First-principles data

With r2SCAN, we obtain for PdPtH6 in R-3 (+1.6% biaxial strain in the (10-10) plane, other dimensions held) a mean distance to the nearest neighbour of 1.682 Å, a shortest distance from Pd to its first shell of neighbours of 1.720 Å and a longest distance from Pd to its first shell of neighbours of 1.726 Å.

Calculations on Hf3C2N in P-3m1 (+5.4% shear strain between [0001] and [1-100]) with r2SCAN yield a mean distance to the nearest neighbour of 2.237 Å, a shortest distance from N to its first shell of neighbours of 2.237 Å and a longest distance from N to its first shell of neighbours of 2.375 Å.

Calculations on 3R-AgInO2 (+1.6% biaxial strain in the (11-20) plane, other dimensions held) with PBEsol yield a mean distance to the nearest neighbour of 2.120 Å, a shortest distance from Ag to its first shell of neighbours of 2.094 Å and a longest distance from Ag to its first shell of neighbours of 2.094 Å.

With r2SCAN, we obtain for MgHfZnGa in Pmmm (+2.25% biaxial strain in the (010) plane, other dimensions held) a mean distance to the nearest neighbour of 2.873 Å, a shortest distance from Zn to its first shell of neighbours of 2.873 Å and a longest distance from Zn to its first shell of neighbours of 3.020 Å.

Calculations on HfRu2Ge in P4/mmm (on the lattice of TiRu2Ge) with r2SCAN yield a mean distance to the nearest neighbour of 2.621 Å and a mean distance from the Hf site to its 8 nearest neighbours of 2.621 Å.

With r2SCAN, we obtain for Ba2TeSe2S in P1 (remark: doubtful: the k-mesh, or the interpolation on it, may be too coarse) a mean distance to the nearest neighbour of 2.755 Å, a mean distance from Se to its nearest neighbour of 2.508 Å and a mean distance from Te to its nearest neighbour of 2.750 Å.

With HSE06, we obtain for HgCd3Te4 in Amm2 (on the lattice of HgZn3Te4) a mean distance to the nearest neighbour of 2.701 Å and a mean distance from the Cd site to its 4 nearest neighbours of 2.711 Å.

With r2SCAN, we obtain for InYO2 in P63/mmc (on the lattice of InBiO2) a mean distance to the nearest neighbour of 2.263 Å and a mean distance from the Y site to its 2 nearest neighbours of 2.312 Å.